DFT-LDA predicts that rocksalt MgO with 2 Zr_Mg and 2 V_Mg per 16 f.u. (most favorable arrangement found, cell and ions relaxed, space group C2/m, referred to pseudo-cubic axes a ≤ b ≤ c) (remark: the same calculation in PBEsol on the r2SCAN+rVV10 structure missed its lab check) has an a-axis high-frequency permittivity ε_∞ of 3.50, a high-frequency dielectric constant along b of 3.48 and a high-frequency dielectric constant along c of 3.48.

optB86b-vdW on r2SCAN geometries predicts that Zn on Ta's site in Ta2N (P-31m) (remark: not checked against measurements) has a dissolution energy of Zn with elemental bulk Zn and Ta as reference states of 2.32 eV.